DFT results

DFT (r2SCAN) gives a Ga atom (neighbours O at 1.81, 1.83 and 1.88 Å; H at 1.65 Å; nearest metal Ga at 3.11 Å; 1.65 Å from the defect) at an O vacancy holding one H (charge +1; as H on metal; the missing O was bonded to 3 In and 1 Ga; nearest metals Ga at 1.9 Å, In at 2.2 Å, In at 2.4 Å, In at 2.6 Å and Zn at 3.3 Å) in a-InGaZnO4 (low density, 5.53 g/cc) (remark: not checked against measurements; a learned potential made the glass; includes a lasting rearrangement of the glass; without the cell's charged background, about 0.2 eV higher per unit of positive charge; with the core hole its sign may differ) an initial-state contribution to the Ga 1s binding energy shift from the average over Ga atoms in the defect-free film of 0.10 eV and an initial-state contribution to the Ga 1s binding energy shift, referenced to the same atom with no defect present of 0.36 eV.